Computed values

Q: What does r2SCAN give for rhombohedral Mg<sub>2</sub>InSbO<sub>6</sub> in R3 (under uniaxial strain of -1% in the [0001] direction)?
A: The median optical transition energy E<sub>med</sub> is 9.876 eV, the E<sub>strained</sub> − E<sub>unstrained</sub> is 0.889 meV/atom and the uniaxial stress (tension positive) is -2.249 GPa.

Q: What does PBEsol give for cubic KNbO<sub>3</sub> (under uniaxial strain of +1% in the [001] direction)?
A: The median optical transition energy E<sub>med</sub> is 5.018 eV, the E<sub>strained</sub> − E<sub>unstrained</sub> is 1.402 meV/atom and the uniaxial stress (tension positive) is 3.730 GPa.

Task: estimate the optB88-vdW result for rhombohedral PbTiO<sub>3</sub> (lead titanium oxide) in R-3c.
Answer: median optical transition energy E<sub>med</sub> 4.950 eV

Task: estimate the r2SCAN result for trigonal SbTeBr in P3m1 (at the lattice parameters of SbSeBr).
Answer: median optical transition energy E<sub>med</sub> 3.399 eV

Q: What does PBEsol give for LiNbO3-type ZnGeO<sub>3</sub>?
A: The median optical transition energy E<sub>med</sub> is 8.865 eV.

Q: What does PBEsol give for SrNb2O6 in P-31m?
A: The median optical transition energy E<sub>med</sub> is 7.454 eV.

Task: estimate the PBEsol result for cubic RbBaP (rubidium barium phosphide) in F-43m.
Answer: median optical transition energy E<sub>med</sub> 3.299 eV, Poisson's ratio (Hill) 0.320, longitudinal acoustic velocity (polycrystalline average) 3.197 km s⁻¹, transverse wave speed c<sub>T</sub> in a polycrystalline solid 1.644 km s⁻¹ and Debye temperature from elastic wave velocities 163.2 K

Task: estimate the LAK result for tetragonal Hf<sub>2</sub>Fe<sub>2</sub>Ir<sub>2</sub>AlGa in P-4m2.
Answer: median optical transition energy E<sub>med</sub> 2.816 eV

Task: estimate the r2SCAN result for trigonal K<sub>2</sub>SrPbSn<sub>2</sub>O<sub>7</sub> in P3.
Answer: median optical transition energy E<sub>med</sub> 7.614 eV

Q: What does r2SCAN give for monoclinic MgAg<sub>2</sub>GeSe<sub>4</sub> in C2?
A: The median optical transition energy E<sub>med</sub> is 4.826 eV.

Q: What does r²SCAN+rVV10 give for cubic BaSrAgBi intermetallic in F-43m?
A: The median optical transition energy E<sub>med</sub> is 0.940 eV.

Q: What does Hartree-Fock give for tetragonal ZnTe (zinc telluride) in P4<sub>2</sub>/mnm ([110]–[001] shear strain: +3%)?
A: The median optical transition energy E<sub>med</sub> is 11.51 eV.

Q: What does rev-vdW-DF2 give for rocksalt CaO?
A: The median optical transition energy E<sub>med</sub> is 8.677 eV.

Task: estimate the rev-vdW-DF2 result for shcherbinaite (V<sub>2</sub>O<sub>5</sub>).
Answer: median optical transition energy E<sub>med</sub> 4.817 eV

Q: What does PBEsol give for monoclinic Ga<sub>2</sub>Al<sub>3</sub>P<sub>5</sub> (gallium aluminum phosphide) in Cm (under uniaxial strain of -1.5% in the [100] direction)?
A: The median optical transition energy E<sub>med</sub> is 4.558 eV, the E<sub>strained</sub> − E<sub>unstrained</sub> is 2.153 meV/atom and the uniaxial stress (tension positive) is -2.199 GPa.

Task: estimate the r2SCAN result for orthorhombic TlSbF<sub>8</sub> in Amm2.
Answer: median optical transition energy E<sub>med</sub> 10.55 eV

Task: estimate the rVV10 result for CO2 in R-3m.
Answer: median optical transition energy E<sub>med</sub> 8.954 eV

Q: What does LAK give for cubic Li<sub>3</sub>AsO<sub>4</sub> in P-43n?
A: The median optical transition energy E<sub>med</sub> is 11.41 eV.

Task: estimate the r2SCAN result for orthorhombic ZrSeTe in I2<sub>1</sub>2<sub>1</sub>2<sub>1</sub>.
Answer: median optical transition energy E<sub>med</sub> 3.831 eV

Task: estimate the rev-vdW-DF2 result for trigonal Ga<sub>3</sub>AlSe<sub>3</sub>S in P3m1.
Answer: median optical transition energy E<sub>med</sub> 4.672 eV

Task: estimate the TASK result for orthorhombic InGa<sub>3</sub>PSb<sub>3</sub> in Amm2 (-3% (100) biaxial strain).
Answer: median optical transition energy E<sub>med</sub> 4.302 eV

Task: estimate the PBEsol result for tetragonal Mg<sub>2</sub>SnSiN<sub>4</sub> in I-42m.
Answer: median optical transition energy E<sub>med</sub> 6.768 eV

Q: What does WC give for Ruddlesden-Popper Ba2ZrO4 in I4/mmm (+3% uniaxial strain along [001])?
A: The median optical transition energy E<sub>med</sub> is 7.857 eV.

Task: estimate the PBEsol result for trigonal CdZnSi<sub>2</sub>O<sub>6</sub> in P3m1.
Answer: median optical transition energy E<sub>med</sub> 6.990 eV